DFT results

bimolecular gas-phase exchange WH$_{3}$Cl$_{2}$ + AlH$_{3}$ → WH$_{4}$Cl + AlH$_{2}$Cl | PBE0-D3(BJ)//ωB97X-D3(BJ) (remark: not checked against measurements; strong spin-orbit coupling is left out) | reaction enthalpy at 298 K -9.6 kJ/mol
adsorbed V monomer on Si(100)-(2×1) with one Cl at each end of every surface dimer | DFT-PBEsol (remark: the same calculation in r2SCAN+rVV10 missed its lab check on metal adatoms; the adatom is metastable, as it's lower once it enters or rearranges the surface) | adsorption energy from the free atom (negative if bound) -3.956 eV
substitutional Co on W sites at the (112)[1$\bar{1}$0] symmetric tilt grain boundary of C11b-WSi$_{2}$, substitutional at the most compressed W site, one solute per 0.82 nm² | DFT-r2SCAN (remark: not checked against measurements) | segregation energy from a substitutional site in bulk WSi2 (negative if bound) -0.52 eV
clean ($\bar{1}$11) face of HfO$_{2}$ in the monoclinic phase, F atom (in F4Ta; bonded to Ta, and to Hf of the surface; F-Ta 2.00 Å, F-surface Hf 2.20 Å) of reacted TaF5 (split into F4Ta (on Hf and O) and F (on Hf)), coverage 0.76 × 10¹⁴ cm⁻² | r²SCAN ΔSCF on r²SCAN+rVV10 geometries (remark: not checked against measurements; other products may be lower) | core-level F 1s binding-energy shift (relative to F bonded to Ta in gaseous TaF5, a mean over 5 such atoms) -2.37 eV | initial-state part of the F 1s shift (relative to F bonded to Ta in gaseous TaF5, a mean over 5 such atoms) -0.86 eV | final-state (screening) part of the F 1s shift (relative to F bonded to Ta in gaseous TaF5, a mean over 5 such atoms) -1.51 eV